DFT results

crystal & system & method & remark & oxygen-17 quadrupolar coupling C_Q [MHz] \\
\hline
amorphous phase of In-Ga-Zn-O with 1:1:4 cation stoichiometry & O atom (bonded to 1 In, 1 Ga and 2 Zn; 3.89 Å from the defect) at interstitial H (charge -1; as a hydroxyl; nearest metals Ga at 2.4 Å, Ga at 2.6 Å, Ga at 2.6 Å, Zn at 2.7 Å and Zn at 2.8 Å) & HSE06 on r2SCAN geometries & such values missed their lab check; a learned potential made the glass; it may ionize in a larger cell; metals trap two of the electrons, and in HSE06 such forms are almost never as stable as charge +1; includes a lasting rearrangement of the glass & -1.84 \\